Simulation summary

Within r²SCAN, a Ti–vacancy defect pair (Ti_Mo–V_S) in 2H-molybdenum disulfide (P63/mmc) (2H polytype, at the measured lattice, charge 0, atom: Mo with 5 S at 2.32 to 2.39 Å, 2.5 Å from the defect) (remark: the ground state's spin is unsure) is found to have a ground-state q_Bader(Mo) of 1.10 e and a Bader charge difference Δq of Mo (defective minus pristine crystal) of -0.14 e.
An O atom (bonded to 1 In and 3 Zn; 3.52 Å from the defect) at an O vacancy (charge +2; the missing O was bonded to 1 In and 3 Zn; nearest metals Zn at 2.0 Å, Zn at 2.1 Å, Zn at 2.5 Å, In at 2.8 Å and In at 2.9 Å) in amorphous In-Zn-O with In:Zn = 1:2 was studied in r²SCAN (remark: such values missed their lab check; a learned potential made the glass; includes a lasting rearrangement of the glass), where its ¹⁷O C_Q equals -1.64 MHz and its EFG asymmetry parameter η equals 0.36.
Within HSE06 on r2SCAN geometries, an extra Ta atom in hydrogenated amorphous silicon nitride (SiN:H) with 20% H (charge +3, Fermi level at mid-gap, mean over cells' lowest sites) (remark: not checked against measurements; the glass is a bond-switching model; the glass settled further in some cells) is found to have a solution energy (atomic Ta reference) of -3.15 eV.
A surface Si atom (bonded to 4 N, and to O of the adsorbate; 1.6 Å below the adsorbate-free surface's top heavy atom) beside intact adsorbed EtOH on amorphous Si3N4 with 4.3 F and 4.3 NH per nm² (coverage 0.86 per nm²) was studied in HSE06 ΔSCF on r2SCAN+rVV10 geometries (remark: its lab check passed, but had no case like this; one small patch, and a learned potential made the glass; the surface is metastable, as it has a lower form), where its Si 2p3/2 core ionization energy (relative to the vacuum level of the surface with no adsorbate, calibrated using one experimental peak) equals 107.21 eV and its XPS chemical shift of Si 2p3/2 from the substrate component equals 0.12 eV.
Within r²SCAN, an O atom (bonded to 2 In, 1 Ga and 2 Zn; 3.34 Å from the defect) at an O vacancy (charge +2; the missing O was bonded to 2 In and 1 Zn; nearest metals In at 2.3 Å, In at 2.5 Å, Zn at 2.8 Å, Ga at 2.9 Å and Ga at 3.0 Å) in amorphous In-Ga-Zn oxide (In:Ga:Zn = 2:1:3) (remark: such values missed their lab check; a learned potential made the glass) is found to have a ¹⁷O C_Q of 3.48 MHz and an EFG asymmetry parameter η of 0.79.
outward migration of nitrogen at the Ir(211) stepped surface (initial state: most stable site 2.15–4.3 Å deep, final state: most stable subsurface site down to 2.15 Å, moving atom: the most weakly adsorbed of 7 N per cell (9.6 nm⁻²), others remain adsorbed) was studied in rev-vdW-DF2 + harmonic transition-state theory (remark: not checked against measurements), where its log₁₀ k (T = 200 °C, k in s⁻¹) equals -2.0, its log₁₀ k (T = 300 °C, k in s⁻¹) equals 0.7 and its log₁₀ k (T = 400 °C, k in s⁻¹) equals 2.5.
An O atom (bonded to 3 Ga; 2.85 Å from the defect) at interstitial H (charge -1; as H on metal; nearest metals Zn at 1.6 Å, Ga at 1.9 Å, Ga at 2.9 Å, Ga at 2.9 Å and Ga at 3.0 Å) in amorphous Ga-Zn oxide (Ga:Zn = 2:1) was studied in HSE06 on r2SCAN geometries (remark: such values missed their lab check; a learned potential made the glass; usually not the lowest form at this charge), where its ¹⁷O C_Q equals 5.41 MHz.
Within r²SCAN, a Ga atom (bonded to 3 O; to 4 O without the defect; 2.37 Å from the defect) at an O vacancy (charge 0; the missing O was bonded to 1 In and 2 Ga; nearest metals Ga at 1.6 Å, In at 1.9 Å, Ga at 2.4 Å, Zn at 2.8 Å and In at 3.6 Å) in In-Ga-Zn oxide (amorphous, 1:2:1 metal atomic ratio) (remark: not checked against measurements; a learned potential made the glass; with the core hole its sign may differ) is found to have an initial-state gallium 1s core-electron binding energy minus its mean value in the film without defects of 0.84 eV and a ΔEB(Ga 1s, initial state) with respect to the same site in the defect-free cell of 0.74 eV.
Within r²SCAN, N on the O site (N_O) in HZO (Pc) (2Hf+1Zr-coordinated O site (mean 2.11 Å), net spin polarization 1 μB in the +2 charge state and 0 μB in the +1 charge state, +1 state taken in its metastable configuration) (remark: the host also self-traps holes; such energies were too low in their lab check) is found to have a vertical emission energy for radiative hole capture at charge state +1 of 0.20 eV and a vertical excitation energy from the VBM to the defect level, initial charge state +2 of 2.52 eV.
One impact of a neutral 25 eV Br atom on monoclinic-phase HfO2(-111) without adsorbates (normal impact, in-plane distance from the aim point 0.80 Å for O (depth 1.2 Å) and 1.59 Å for Hf (depth 1.2 Å), sample at 0 K, depths referenced to the topmost host atom, negative outward) was studied in r2SCAN molecular dynamics (remark: one trajectory, not a mean), where its projectile's kinetic energy 46.7 fs into the simulation equals 9.06 eV, its projectile's kinetic energy 58.6 fs into the simulation equals 5.97 eV, its projectile's kinetic energy 123.7 fs into the simulation equals 0.91 eV, its projectile's kinetic energy 192.7 fs into the simulation equals 2.76 eV, its projectile's kinetic energy 279.2 fs into the simulation equals 1.00 eV and its projectile's kinetic energy 362.5 fs into the simulation equals 0.72 eV.
NbH3Cl2 + SiH4 → NbH4Cl + SiH3Cl (gas-phase ligand exchange) was studied in PBE0-D3(BJ)//ωB97X-D3(BJ) (remark: not checked against measurements), where its 298 K reaction enthalpy equals 125.6 kJ/mol.
Within PBEsol on HSE06 geometries, Rh on Si's site in 3C-SiC (F-43m) (3C polytype, charge -1, spin 1, about Cs symmetry, nucleus: C with 3 Si at 1.84 to 1.87 Å and 1 Rh at 2.02 Å, 2.02 Å from the atom with the most spin, the lower in isotropic coupling's size of 2 such) (remark: the ground state is unsure) is found to have a ¹³C Fermi contact term a of -0.03 MHz, a b(¹³C) (where A∥ = a + 2b) of 3.15 MHz and a local spin population from Voronoi analysis of 0.082 electrons.
Within r2SCAN+rVV10, the band of the symmetric Si-H stretch of SiH2 bonded to two O (one mode per cell) at the reacting site after the step O-SiH2(NEt2)* + H2O → O-SiH2(OH)* + HNEt2 (earlier: SiH2(NEt2)2 binds at O-H and loses NEt2 as HNEt2) on amorphous InGaZnO4 with 6.9 OH per nm² (1.2 nm² cell) (remark: such values missed their lab check in r2SCAN+rVV10; one small patch, and a learned potential made the glass; the product may have lower forms) is found to have a harm. freq. of 2154 cm⁻¹, an anharmonic vibrational frequency in the Morse approximation of 2075 cm⁻¹ and a harmonic band position after H → D exchange of 1544 cm⁻¹.
(0001)-oriented wurtzite Al0.67Sc0.33N between short-circuited titanium-terminated TiN(111) electrodes (8 cation planes thick, ordered alloy with zigzag chains of the rarer cation, rock-salt TiN strained to fit the film, abrupt single-domain model, with Hf in place of all the outermost cations at its top interface, polarized away from the top interface, planes counted from the interface that the polarization points away from) was studied in r2SCAN+rVV10 (remark: not checked against measurements; the electrode is strained by up to 5.6%), where its polar cation–anion offset (out of plane, cation plane no. 1) equals 1.06 Å, its polar cation–anion offset (out of plane, cation plane no. 2) equals 0.56 Å, its polar cation–anion offset (out of plane, cation plane no. 3) equals 0.54 Å, its polar cation–anion offset (out of plane, cation plane no. 4) equals 0.53 Å, its polar cation–anion offset (out of plane, cation plane no. 5) equals 0.54 Å and its polar cation–anion offset (out of plane, cation plane no. 6) equals 0.54 Å.
Within TASK on r2SCAN geometries, a 3C-SiC crystal (F-43m) with 1.5×10²¹ sulfur atoms per cubic centimeter incorporated on 3.12% of its carbon sites (neutral dopants in a periodic supercell, undoped r2SCAN lattice parameters, without SOC) (remark: not checked against measurements; the Fermi level is uncertain) is found to have a Fermi level relative to the conduction band minimum of 0.860 eV.
A Ga atom (neighbours O at 1.81, 1.82, 1.89 and 1.94 Å; nearest metal Zn at 2.86 Å; 3.39 Å from the defect) at an O vacancy holding one H (charge 0; as H on metal; the missing O was bonded to 2 Ga and 1 Zn; nearest metals Zn at 1.6 Å, Ga at 2.0 Å, Ga at 2.6 Å, Ga at 3.2 Å and Zn at 3.2 Å) in amorphous Ga-Zn-O with Ga:Zn = 1:2 was studied in r²SCAN (remark: not checked against measurements; a learned potential made the glass; it may ionize in a larger cell; this method's Ga and In couplings were 30 to 70% too small in two measured radicals; the isotropic part lacks core polarization; this form is never the stable one in HSE06), where its ⁶⁹Ga isotropic HFC constant equals 69.5 MHz, its gallium-69 principal hyperfine value of least magnitude equals 66.7 MHz, its ⁶⁹Ga hyperfine coupling Ayy (intermediate-magnitude principal value) equals 67.2 MHz and its gallium-69 principal hyperfine parameter A of largest magnitude equals 74.7 MHz.
Within RPBE ΔSCF on r2SCAN+rVV10 geometries, a B atom (in BCl; bonded to Cl, and to 4 Ta of the surface) of reacted BCl3 (split into BCl (on Ta) and 2 × Cl (on Ta)) on bare Ta(110) (coverage 0.81 per nm²) (remark: its lab check passed, but had no case like this; other products may be lower) is found to have a BE(B 1s) relative to the Fermi edge with single-line experimental calibration of 188.46 eV.
Within r2SCAN+rVV10//rev-vdW-DF2, AlCl3I(ads) → AlCl2I(ads) + Cl(ads) on Al/Cu-terminated θ-CuAl2(101) (remark: the same calculation in rev-vdW-DF2 missed its lab check) is found to have an activation energy (Ea) relative to the adsorbed reactant state of 0.00 eV.
A C–Mg defect pair (C_N–Mg_B) in h-boron nitride (at the measured lattice, charge +1, spin 1/2, about Cs symmetry, nucleus: N with 3 B at 1.44 to 1.45 Å, 2.45 Å from the atom with the most spin, mean of 2 alike, the lower in isotropic coupling's size of 2 such) was studied in HSE, where its isotropic hyperfine parameter A_iso of ¹⁴N equals 5.95 MHz, its dipolar hyperfine coupling T of ¹⁴N (A∥ = A_iso + 2T) equals 1.86 MHz, its e²Qq/h (¹⁴N) equals -0.15 MHz, its EFG asymmetry parameter η equals 0.72, its local spin population from Voronoi analysis equals 0.029 electrons and its s-orbital spin population in the atom's PAW sphere equals 0.002 electrons.
Within r²SCAN, tetragonal (P42/nmc) ZrO2 with La on 12.5% of the cation sites and compensating vacancies on 3.12% of the O sites (clamped to the polar phase's (001) plane at +2% biaxial strain, in its own lowest orientation, one quasi-random Zr28La4O62 cell) (remark: the same calculation in r2SCAN+rVV10 missed its lab check; the polar phase is strongly distorted; the tetragonal cell is distorted, and is tetragonal only on average) is found to have an energy relative to the polar orthorhombic Pca2_1 film of -28.8 meV per formula unit.
Within LAK on r2SCAN geometries, an O atom (bonded to 3 Ga; 2.79 Å from the defect) at an O vacancy holding one H (charge -1; as H on metal; the missing O was bonded to 3 Ga; nearest metals Ga at 1.4 Å, Ga at 1.7 Å, Ga at 2.1 Å, Ga at 3.1 Å and Ga at 3.5 Å) in amorphous Ga2O3 (remark: such values missed their lab check; a learned potential made the glass; metals trap two of the electrons) is found to have a ¹⁷O C_Q of 5.80 MHz.
Within r2SCAN+rVV10, the Mo(211) surface carrying 1.0 adsorbed nitrogen atoms per nm², with no termination before adsorption (0.97 nm² slab cell) (remark: r2SCAN+rVV10's magnetism here may be an artefact) is found to have a mean QTAIM (Bader) atomic charge in the starting surface, surface Mo subsequently bonded to 1 added N of -0.09 e, a post-modification mean Bader charge of surface Mo bound to 1 added N of 0.38 e, a pre-modification average Mo–Mo back-bond distance (bonds that remain unbroken) at surface Mo sites that bind 1 added N of 2.669 Å and a mean Mo–Mo back-bond length after modification, intact back bonds of surface Mo bonded to 1 added N of 2.733 Å.
Within HSE06 (partly with r2SCAN force constants) + T-matrix and Boltzmann transport, a Ni interstitial (Ni_i) in bixbyite indium oxide (net charge: +2, unpaired electrons: 2, free-carrier scattering omitted) (remark: the same calculation in r2SCAN missed its lab check on dopants that give free carriers; the defect's scattering is probably a little low; leaves out scattering by the defect's spin or reorientation) is found to have a κph (T = 300 K, n_def = 1 × 10¹⁷ cm⁻³) of 12.8 W/(m K), a phononic thermal conductivity at 300 K with 1 × 10¹⁸ defects per cubic centimeter of 12.7 W/(m K), a lattice thermal conductivity (LTC) with 1 × 10^19 defects/cm^3 at T = 300 K of 12.5 W/(m K), a lattice thermal conductivity at 300 K for a defect concentration of 1 × 10²⁰ cm⁻³ of 10.9 W/(m K) and a lattice thermal conductivity at 300 K for a defect concentration of 1 × 10²¹ cm⁻³ of 6.91 W/(m K).
Within r2SCAN+rVV10, the reaction N(g) → N(surface) on initially bare Rh(100), after adsorbing 7.0 N per nm² (1.15 nm² cell) (remark: this method missed its lab check; its electronic state is in doubt; r2SCAN+rVV10's magnetism here may be an artefact) is found to have a mean reaction energy between zero coverage and this coverage of -5.46 eV.